{"formula": "ZrVO₄ (001)", "sg": "C2/m", "case": "O termination above O and ZrV, from the bulk band edges", "xc": "HSE06", "electron affinity [eV]": 4.46}
{"formula": "HTeO₃", "sg": "Pna2₁", "case": "vacant O site (Va_O), 4a position, fractional coordinates 0.15, 0.84, 0.22, equilibrated with the crystal's decomposition phases", "xc": "r2SCAN+rVV10 with HSE06 band edges", "remark": "further charges may be stable", "formation energy with Fermi level at valence band top (charge +2) [eV]": -0.70, "formation energy with Fermi level at valence band top (charge +1) [eV]": -0.08, "formation energy with Fermi level at valence band top (charge 0) [eV]": 0.54}
{"formula": "ZrSiO4", "case": "Cl migration by the interstitial mechanism, zircon-type, charge -1", "xc": "r2SCAN", "remark": "In r2SCAN a form with the displaced host atom further from the guest, or the host further rearranged, lies up to 0.5 eV below the lowest compact form; this method missed its lab check", "migration barrier (along [0 0 1]) [eV]": 0.06}
{"formula": "ilmenite-type lithium niobate (0001)", "sg": "R-3", "case": "Li termination above 3 O, from the bulk band edges", "xc": "HSE06", "ionization energy [eV]": 7.73}
{"formula": "Mg₀.₇₄₅Hg₀.₂₅₅S", "sg": "F-43m", "case": "substitutionally disordered alloy", "xc": "r2SCAN+rVV10", "mixing energy [meV/atom]": 3.5, "interaction parameter [eV per shared site]": 0.037, "density [g/cm³]": 3.62, "volume above Vegard's law [%]": -0.2}
{"formula": "Ca2ScHfBi4", "sg": "P2/m", "case": "(10-1) surface, ending in Bi over CaSc", "xc": "r2SCAN+rVV10", "work function [eV]": 4.48}
{"formula": "As₂SeS₂", "sg": "R-3m", "xc": "r2SCAN+rVV10", "exfoliation energy [meV/Å²]": 19.4, "exfoliation energy [meV/atom]": 45, "layer ionisation energy [eV]": 5.92, "layer electron affinity [eV]": 4.82}
{"formula": "ε-NiIn (10-11)", "sg": "P6/mmm", "case": "a half-occupied layer of Ni termination above In", "xc": "r2SCAN", "tensile surface stress averaged over directions [N/m]": 1.0}
{"formula": "CaBi₂O₆", "sg": "P-31m", "xc": "r2SCAN", "volume [Å³ per atom]": 14.7}
{"formula": "InSbS3", "sg": "Pnma", "case": "S on Sb's site", "xc": "HSE06", "transition level above valence band (+1/-1) [eV]": 0.96, "transition level below conduction band (+1/-1) [eV]": 1.18}
{"formula": "Ba₃In₂O₆", "sg": "I4/mmm", "case": "N incorporated on the O sublattice (N_O), 8g site at (0, 0.5, 0.08), under growth conditions most favorable to the defect", "xc": "r2SCAN with HSE06 band edges", "formation energy with Fermi level at valence band top (charge +1) [eV]": 1.95, "formation energy with Fermi level at valence band top (charge 0) [eV]": 2.55, "formation energy with Fermi level at valence band top (charge -1) [eV]": 4.49}
{"formula": "Y11Sn10", "sg": "I4/mmm", "case": "neutral Y vacancy, site 16n at 0 0.33 0.4, Y-rich", "xc": "r2SCAN", "formation energy [eV]": 2.27}